| Crystal | Symmetry | Theory | Shear modulus [GPa] | Young's modulus [GPa] |
|---|---|---|---|---|
| ScTi4N5 | I4/m | r2SCAN meta-GGA | 193 | 470 |